Calculated properties

[transition-state theory on r2SCAN+rVV10] single sulfur atom on the (100) face of aluminum (remark: this method missed its lab check on barriers): site-to-site jump frequency per path along the easiest direction at 25 °C = 5.8e+09 s⁻¹, site-to-site jump frequency per path along the easiest direction at 100 °C = 2.1e+10 s⁻¹, site-to-site jump frequency per path along the easiest direction at 250 °C = 9.5e+10 s⁻¹
[transition-state theory on r2SCAN+rVV10] single platinum atom on the (100) face of iridium (remark: this method missed its lab check on barriers): site-to-site jump frequency per path along the easiest direction at 25 °C = 4e-06 s⁻¹, site-to-site jump frequency per path along the easiest direction at 100 °C = 0.015 s⁻¹, site-to-site jump frequency per path along the easiest direction at 250 °C = 170 s⁻¹, site-to-site jump frequency per path along the easiest direction at 400 °C = 30000 s⁻¹
[transition-state theory on PBEsol] single Cu adatom on the Mo(110) surface whose outermost layer is one-quarter Au (remark: not checked against measurements; the added element's arrangement is assumed; the prefactor is assumed, and may be tenfold off): site-to-site jump frequency per path along the easiest direction at 25 °C = 1000 s⁻¹, site-to-site jump frequency per path along the easiest direction at 100 °C = 120000 s⁻¹, site-to-site jump frequency per path along the easiest direction at 250 °C = 2.9e+07 s⁻¹, site-to-site jump frequency per path along the easiest direction at 400 °C = 6.5e+08 s⁻¹
[transition-state theory on PBEsol with r2SCAN+rVV10's prefactor] In single adatom on anatase TiO2 (101), no adsorbates (remark: the same calculation in r2SCAN+rVV10 missed its lab check on barriers): site-to-site jump frequency per path along the easiest direction at 25 °C = 76000 s⁻¹, site-to-site jump frequency per path along the easiest direction at 100 °C = 2.3e+06 s⁻¹, site-to-site jump frequency per path along the easiest direction at 250 °C = 1.1e+08 s⁻¹, site-to-site jump frequency per path along the easiest direction at 400 °C = 9.7e+08 s⁻¹
[transition-state theory on r2SCAN+rVV10] lone Mo adatom on two epitaxial W monolayers strained to the in-plane lattice of the underlying Ru(0001) (remark: not checked against measurements; the search for paths was incomplete; probably depends on the cell's size; the added element's arrangement is assumed; the prefactor is assumed, and may be tenfold off): site-to-site jump frequency per path along the easiest direction at 25 °C = 3e+08 s⁻¹, site-to-site jump frequency per path along the easiest direction at 100 °C = 2.8e+09 s⁻¹, site-to-site jump frequency per path along the easiest direction at 250 °C = 3.8e+10 s⁻¹, site-to-site jump frequency per path along the easiest direction at 400 °C = 1.7e+11 s⁻¹
[transition-state theory on PBEsol] a single Ir adatom on monolayer 1T-HfSe2 (remark: the same calculation in r2SCAN+rVV10 missed its lab check on barriers; the prefactor is assumed, and may be tenfold off): site-to-site jump frequency per path along the easiest direction at 25 °C = 200 s⁻¹, site-to-site jump frequency per path along the easiest direction at 100 °C = 32000 s⁻¹, site-to-site jump frequency per path along the easiest direction at 250 °C = 1.1e+07 s⁻¹, site-to-site jump frequency per path along the easiest direction at 400 °C = 3.1e+08 s⁻¹
[transition-state theory on rev-vdW-DF2 with r2SCAN+rVV10's prefactor] a single Sb adatom on bare α-Al2O3(0001) (remark: the same calculation in r2SCAN+rVV10 missed its lab check on barriers): site-to-site jump frequency per path along the easiest direction at 25 °C = 6700 s⁻¹, site-to-site jump frequency per path along the easiest direction at 100 °C = 330000 s⁻¹, site-to-site jump frequency per path along the easiest direction at 250 °C = 2.8e+07 s⁻¹, site-to-site jump frequency per path along the easiest direction at 400 °C = 3.3e+08 s⁻¹
[transition-state theory on RPBE with r2SCAN+rVV10's prefactor] single Co adatom on the Cu(111) surface whose outermost layer is one-quarter Ir (remark: not checked against measurements; the added element's arrangement is assumed): site-to-site jump frequency per path along the easiest direction at 25 °C = 31 s⁻¹, site-to-site jump frequency per path along the easiest direction at 100 °C = 5000 s⁻¹, site-to-site jump frequency per path along the easiest direction at 250 °C = 1.6e+06 s⁻¹, site-to-site jump frequency per path along the easiest direction at 400 °C = 3.9e+07 s⁻¹
[transition-state theory on HSE06//r2SCAN+rVV10 with r2SCAN+rVV10's prefactor] B/1T-SnS2 monolayer (single adatom) (remark: the same calculation in r2SCAN+rVV10 missed its lab check on barriers; the program warned about an electronic state; may depend on the cell and k-mesh): site-to-site jump frequency per path along the easiest direction at 25 °C = 3.4e-26 s⁻¹, site-to-site jump frequency per path along the easiest direction at 100 °C = 2.1e-18 s⁻¹, site-to-site jump frequency per path along the easiest direction at 250 °C = 1.6e-09 s⁻¹, site-to-site jump frequency per path along the easiest direction at 400 °C = 0.00013 s⁻¹
[transition-state theory on r2SCAN+rVV10 with PBEsol's prefactor] isolated Cu adatom on strained Ti(0001) (in-plane εxx = εyy = −3%) (remark: not checked against measurements; the clean slab's structure differs between functionals; only a scale, as the barrier is under 3 kT): site-to-site jump frequency per path along the easiest direction at 25 °C = 1.6e+12 s⁻¹, site-to-site jump frequency per path along the easiest direction at 100 °C = 1.7e+12 s⁻¹, site-to-site jump frequency per path along the easiest direction at 250 °C = 1.7e+12 s⁻¹, site-to-site jump frequency per path along the easiest direction at 400 °C = 1.7e+12 s⁻¹
[transition-state theory on r2SCAN+rVV10] a single Mg adatom on Ta(100) (remark: this method missed its lab check on barriers): site-to-site jump frequency per path along the easiest direction at 25 °C = 19000 s⁻¹, site-to-site jump frequency per path along the easiest direction at 100 °C = 1e+06 s⁻¹, site-to-site jump frequency per path along the easiest direction at 250 °C = 9.1e+07 s⁻¹, site-to-site jump frequency per path along the easiest direction at 400 °C = 1.1e+09 s⁻¹
[transition-state theory on r2SCAN+rVV10] a single Pt adatom on W(110) under 3% of biaxial tension (remark: not checked against measurements): site-to-site jump frequency per path along the easiest direction at 25 °C = 71 s⁻¹, site-to-site jump frequency per path along the easiest direction at 100 °C = 7100 s⁻¹, site-to-site jump frequency per path along the easiest direction at 250 °C = 1.3e+06 s⁻¹, site-to-site jump frequency per path along the easiest direction at 400 °C = 2.5e+07 s⁻¹
[transition-state theory on r2SCAN+rVV10] single silver atom on the (0001) face of zinc (remark: this method missed its lab check on barriers; only a scale, as the barrier is under 3 kT): site-to-site jump frequency per path along the easiest direction at 25 °C = 1.8e+11 s⁻¹, site-to-site jump frequency per path along the easiest direction at 100 °C = 2.7e+11 s⁻¹, site-to-site jump frequency per path along the easiest direction at 250 °C = 4.1e+11 s⁻¹, site-to-site jump frequency per path along the easiest direction at 400 °C = 5.2e+11 s⁻¹
[transition-state theory on RPBE with r2SCAN+rVV10's prefactor] single nitrogen atom on the (0001) face of osmium (remark: the same calculation in r2SCAN+rVV10 missed its lab check on barriers): site-to-site jump frequency per path along the easiest direction at 25 °C = 0.0031 s⁻¹, site-to-site jump frequency per path along the easiest direction at 100 °C = 4.2 s⁻¹, site-to-site jump frequency per path along the easiest direction at 250 °C = 16000 s⁻¹, site-to-site jump frequency per path along the easiest direction at 400 °C = 1.5e+06 s⁻¹
[transition-state theory on HSE06//r2SCAN+rVV10 with r2SCAN+rVV10's prefactor] a single Na adatom on Si(100)-(2×1), with one H on each dimer atom (remark: the same calculation in r2SCAN+rVV10 missed its lab check on barriers; may depend on the cell and k-mesh; only a scale, as the barrier is under 3 kT): site-to-site jump frequency per path along the easiest direction at 25 °C = 6.3e+10 s⁻¹, site-to-site jump frequency per path along the easiest direction at 100 °C = 1.1e+11 s⁻¹, site-to-site jump frequency per path along the easiest direction at 250 °C = 1.9e+11 s⁻¹, site-to-site jump frequency per path along the easiest direction at 400 °C = 2.7e+11 s⁻¹
[transition-state theory on PBEsol with r2SCAN+rVV10's prefactor] a single Re adatom on Au(111) (remark: the same calculation in r2SCAN+rVV10 missed its lab check on barriers): site-to-site jump frequency per path along the easiest direction at 25 °C = 2.9e+10 s⁻¹, site-to-site jump frequency per path along the easiest direction at 100 °C = 6.7e+10 s⁻¹